Simulation summary

MoSCl [F-43m], interstitial H
functional: the study of a defect (r²SCAN+rVV10, against HSE06's band edges)
E$_f$(defect) at E$_F$ = (E$_V$ + E$_C$)/2 for the most favorable chemical potentials: 1.99 eV

LaTiO$_2$N [I2$_1$2$_1$2$_1$, #24]
functional: an optimally tuned hybrid (PBE-based)
tuned percentage of short-range HF exchange: 12.5 %
WF spread Ω for the orbital used to tune the hybrid: 2.29 Å²

Sr$_2$Pd$_2$Sb(1 1 $\bar{3}$) surface [C2/c, #15]
functional: DFT-r2SCAN
electron work function: 3.13 eV

Zr5Sb4 [P63/mcm], (10-10) surface
functional: DFT-r2SCAN
energy of hydrogen adsorption with the regularized-restored SCAN (r²SCAN) functional: -1.35 eV

Ba$_7$VW$_8$O$_{32}$ [P1, #1]
functional: DFT-r2SCAN
remark: the magnetic order is undecided
net magnetic moment μ: 0.06 μB per atom

Rh$_2$HfGa(1 1 2) surface [I4/mmm, #139]
functional: DFT-r2SCAN
surface energy: 1.77 J/m^2

Zr3Si2 [P4/mbm]
functional: DFT-PBEsol
net magnetic moment μ: 0.00 μB per atom

Mn4FeAl5 [P4/mmm], transition: Néel
functional: DFT-r2SCAN
magnetic disordering energy: 132 meV per spin
local magnetic moment size in the magnetically disordered state relative to the ordered state: 96 %
change in pressure from ordered to disordered local moments: -0.8 GPa

CuPt$_5$S$_8$(1 0 0) surface [F$\bar{4}$3m, #216]
functional: DFT-PBEsol
surface energy: 0.79 J/m^2

rock-salt NbC [Fm-3m]
functional: DFT-r2SCAN
mass per unit volume: 7.74 g/cm^3
energy of cohesion: 7.65 eV per atom
D(E$_F$): 0.351 per eV per atom
lab value: density 7.82 g/cm³ (face-centred cubic), cohesive energy 8.16 eV per atom (NaCl type)

Sr$_3$Nb$_2$O$_7$ [Cmcm, #63], neutral vacancy on the oxygen sublattice (VO)
functional: DFT-r2SCAN
vacancy-induced Δμ$_{tot}$: 0.00 μ_B

Ta$_2$CSe$_2$ [P3m1, #156]
functional: vdW-DF-cx
cell volume per atom: 16.9 A^3/atom

Cd$_3$Zn$_{12}$MnSe$_{16}$ [I$\bar{4}$3m, #217]
functional: DFT-HSE06
computed band gap: 2.08 eV

Zn$_3$WN$_4$(1 1 0) surface [Pmn2$_1$, #31]
functional: DFT (LDA)
surface energy: 1.15 J/m^2

Y$_4$Cu$_2$AuSb$_8$ [I$\bar{4}$2m, #121]
functional: r²SCAN+rVV10
net magnetic moment μ: 0.00 μB per atom

AgGaTeSe [I212121], neutral Ag vacancy
functional: r²SCAN+rVV10
vacancy-induced Δμ$_{tot}$: 0.00 μ_B

FeIr3 [Pm-3m]
functional: DFT-r2SCAN
r.m.s. velocity on the Fermi surface: 3.77 10⁵ m/s
a-axis plasma frequency: 5.08 eV
plasma frequency ω$_p$ along b: 5.08 eV
Drude plasma frequency for E ∥ c: 5.08 eV

Cu2MgSiSeS3 [Cm], (11-2) surface
functional: DFT-r2SCAN
surface energy: 0.59 J/m^2

perovskite CaPbO$_3$
functional: r²SCAN+rVV10
ΔE$_f$: -2.01 eV per atom

ordered CrHf$_{0.875}$Zr$_{0.125}$F$_6$ [I4/mmm, #139]
functional: r²SCAN+U
remark: the magnetic order is undecided
net magnetic moment μ: 0.00 μB per atom

Ca$_2$NbO$_4$(1 0 1) surface [Pbam, #55]
functional: r²SCAN+rVV10
surface energy: 1.14 J/m^2

Tl$_2$PbZrSe$_4$(1 1 0) surface [C2/c, #15]
functional: DFT-r2SCAN
surface energy: 0.27 J/m^2

Zr$_5$Si$_2$Te$_2$ [Cmce, #64]
functional: DFT-r2SCAN
shear modulus μ: 63 GPa
Young's modulus E: 159 GPa

BaAg$_2$SiS$_4$(0 0 1) surface [I$\bar{4}$2m, #121]
functional: DFT-r2SCAN
remark: may be polar
surface energy: 0.75 J/m^2